Formula & System & Method & Remark & Result \\
\hline
CaHfO3/Ba0.5Pb0.5SnO3 heterostructure (substrate: CaHfO3(001)) & - & a dielectric-dependent hybrid with spin–orbit coupling & - & hole barrier from the first layer into the second -0.535 eV; computed first layer's gap 6.698 eV; computed second layer's gap 3.160 eV \\
orthorhombic PtSi(011)/trigonal BaZnO2(10-10) interface & - & r²SCAN+rVV10 with HSE06 band edges & this method failed a lab check: a barrier's change between two metals on one substrate & electron barrier 0.62 eV; hole barrier 3.36 eV \\
K(110) on a Ga-ended Ti2GaC(0001) (211 MAX type) substrate & - & r²SCAN+rVV10 & - & work of separation 0.87 J/m²; work of adhesion (at most twice the metal's surface energy) 0.26 J/m²; contact angle 0 degrees; spacing 2.52 Å \\
bilayer Nb2GeTe4 & - & r²SCAN+rVV10 & - & normal stiffness 49.1 GPa/nm; shear stiffness 14.9 GPa/nm; gap between the layers' outermost nuclei 3.408 Å \\
monolayer MoSi2N4 on Y(0001) & - & r²SCAN+rVV10 with HSE06 band edges & this method failed a lab check: a barrier's change between two contacts, against spectra & electron barrier -0.13 eV; hole barrier 2.507 eV \\
fcc Co(110)/orthorhombic LaYO3(001) interface & - & r²SCAN+rVV10 with HSE06 band edges & this method failed a lab check: a barrier's change between two metals on one substrate & electron barrier 2.77 eV; hole barrier 3.59 eV \\
α-Ga2O3(11-20) covered by Nb3Sn & - & r²SCAN with HSE06 band edges & this method failed its lab check & electron barrier 0.35 eV; hole barrier 4.27 eV \\
Fddd TiSi2(111) on R-3 CaPdF6(01-12) & - & r²SCAN+rVV10 with HSE06 band edges & this method failed a lab check: a barrier's change between two metals on one substrate & electron barrier 1.05 eV; hole barrier 3.39 eV \\
hexagonal YSi2(10-11)/tetragonal SnO2(100) interface & - & r²SCAN+rVV10 with HSE06 band edges & this method failed a lab check: a barrier's change between two metals on one substrate & electron barrier -0.42 eV; hole barrier 3.28 eV \\
bcc Cr(100) covered by TaN(10-10) (P-6m2) & - & r²SCAN+rVV10 & - & work of separation 4.35 J/m²; shortest distance across 1.93 Å; contact potential 1.59 eV \\
Si(001)/Sc3Si5(11-20) heterointerface with Se atoms occupying Si sites & 1.12 x 10^14 cm^-2 & HSE & an idealized interface; the same calculation in r2SCAN failed its lab check & segregation energy (from the interior of Si) -3.00 eV; segregation energy (from the interior of Sc3Si5) -0.71 eV; partition energy (inside Sc3Si5 less inside Si) -2.29 eV; shift of the electron barrier (doped less clean) 0.05 eV \\
RuAl(110) on HfGeO4(001) (scheelite structure) & - & r²SCAN+rVV10 & this method failed its lab check & work of separation 1.42 J/m²; work of adhesion (at most twice the metal's surface energy) 1.42 J/m²; contact angle 118 degrees \\
I4/mcm W5Si3(110) on P63/mmc Cr2AlC(0001) & - & r²SCAN+rVV10 & - & work of separation 5.55 J/m²; shortest distance across 2.49 Å; contact potential -0.09 eV \\
tetragonal Nb3Si(100) covered by tetragonal Hf2Si(101) & - & r²SCAN+rVV10 & - & work of separation 3.79 J/m²; shortest distance across 2.52 Å; contact potential -0.19 eV \\
P6/mmm MgB2(10-11) on Pnma YScO3(100) & - & r²SCAN+rVV10 & - & shortest distance across 1.46 Å; interface dipole 0.61 eV \\
VP on Si(111) & - & r²SCAN with HSE06 band edges & this method failed its lab check & electron barrier 0.66 eV; hole barrier 0.46 eV \\